First-principles data

Crystal  Space group  Case  Functional  Result
ordered SnS1.75Se0.25  R3m, no. 160  -2.4% biaxial strain parallel to (10-10)  PET-MAD-S 1.6 (machine-learned potential)  energy difference ΔE with respect to the unstrained lattice 8.785 meV per atom; average in-plane stress (tensile positive) -2.521 GPa
ordered Hf0.5Zr0.25Ti0.25O2  Pm, no. 6  -3% biaxial strain parallel to (001)  MACE-MPA-0 (machine-learned potential)  cell volume per atom 11.3 Å³ per atom